DFT results

Crystal	Symmetry	Case	Functional	Result
monoclinic ordered Ta0.5Nb0.5Ru	P2/m	-	PBEsol	cell parameter a 4.528 angstrom; unit-cell edge length b 3.057 angstrom; cell parameter along the c axis 8.967 angstrom; density ρ 12.77 g/cm3; mean NN distance 2.614 angstrom; β (conventional cell) 94.37 deg
orthorhombic CsAl3	F222	substitutional lead impurity at the aluminum site (Pb(Al)) (4-fold site), 1/18 substitution	r2SCAN	cell parameter a 9.258 angstrom; unit-cell edge length b 9.307 angstrom; cell parameter along the c axis 15.89 angstrom; mean distance between the dopant and its 4 nearest neighbours 2.808 angstrom; ΔV_atom/V_atom 1.854 %
monoclinic CdMnSe2	Cm	substitutional phosphorus impurity at the selenium site (P(Se)) (next to 3 Cd and 1 Mn), 1/16 substitution	r2SCAN	cell parameter a 7.329 angstrom; unit-cell edge length b 4.270 angstrom; cell parameter along the c axis 7.225 angstrom; mean distance between the dopant and its 4 nearest neighbours 2.470 angstrom; ΔV_atom/V_atom -1.153 %
tetragonal FePt2Co	P4/mmm	substitutional manganese impurity at the iron site (Mn(Fe)), 1/8 substitution	PBEsol	cell parameter a 3.780 angstrom; cell parameter along the c axis 3.701 angstrom; mean distance between the dopant and its 12 nearest neighbours 2.669 angstrom; ΔV_atom/V_atom 0.149 %
trigonal ZrSnS2Se2	P3m1	substitutional antimony impurity at the tin site (Sb(Sn)), 1/4 substitution	PBE+D3(BJ)	cell parameter a 3.711 angstrom; cell parameter along the c axis 11.89 angstrom; mean distance between the dopant and its 6 nearest neighbours 2.651 angstrom; ΔV_atom/V_atom 0.367 %
monoclinic ordered Sn0.3Ge0.4Si0.3	Cm	substitutional aluminum impurity at the silicon site (Al(Si)) (site 2 of 3), 1/9 substitution	r2SCAN	cell parameter a 13.75 angstrom; unit-cell edge length b 4.155 angstrom; cell parameter along the c axis 10.18 angstrom; mean distance between the dopant and its 4 nearest neighbours 2.579 angstrom; ΔV_atom/V_atom 0.598 %
hexagonal Ni2SbTe2	P63/mmc	substitutional manganese impurity at the nickel site (Mn(Ni)), doped with 25% manganese	rev-vdW-DF2	cell parameter a 3.920 angstrom; cell parameter along the c axis 16.10 angstrom; mean distance between the dopant and its 7 nearest neighbours 2.700 angstrom; ΔV_atom/V_atom 2.732 %
tetragonal Co3NiSi8	I4/mmm	-	PBE	cell parameter a 5.368 angstrom; cell parameter along the c axis 10.75 angstrom
GeSb2Te4	-	ultrathin sheet	PBEsol	cell parameter a 4.206 angstrom; geometric thickness (center to center of the outermost atoms) 10.73 angstrom
monoclinic Si6CGe5	Cm	substitutional gallium impurity at the silicon site (Ga(Si)) (site 3 of 6), 1/18 substitution	LDA	cell parameter a 10.54 angstrom; unit-cell edge length b 3.704 angstrom; cell parameter along the c axis 12.34 angstrom; mean distance between the dopant and its 4 nearest neighbours 2.370 angstrom; ΔV_atom/V_atom 0.143 %
trigonal ordered In0.25Ga0.5Al0.25Sb	P3m1	substitutional arsenic impurity at the antimony site (As(Sb)) (next to 3 Al and 1 Ga), 1/16 substitution	PBE	cell parameter a 4.440 angstrom; cell parameter along the c axis 14.62 angstrom; mean distance between the dopant and its 4 nearest neighbours 2.573 angstrom; ΔV_atom/V_atom -1.480 %
orthorhombic CdInAlO4	Imma	substitutional antimony impurity at the cadmium site (Sb(Cd)), 1/4 substitution	PBEsol	cell parameter a 5.941 angstrom; unit-cell edge length b 6.564 angstrom; cell parameter along the c axis 8.813 angstrom; mean distance between the dopant and its 4 nearest neighbours 2.165 angstrom; ΔV_atom/V_atom 1.174 %